Calculated properties

Compound; Symmetry; System; Method; Remark; Equilibrium activation energy Q for diffusion via Co vacancies in the Co-rich limit, measured from its lowest-energy site [eV]; Si-rich equilibrium activation enthalpy of diffusion via V_Co, with its most stable site as the zero of energy [eV]
CoSi2; Fm-3m, cubic; tungsten impurity atoms dissolved, chemical potentials bounded by the elemental phases or spontaneous vacancy formation, competing compounds not considered; RPBE on r2SCAN geometries; "the same calculation in r2SCAN missed its lab check; this route is in doubt"; 6.34; 3.37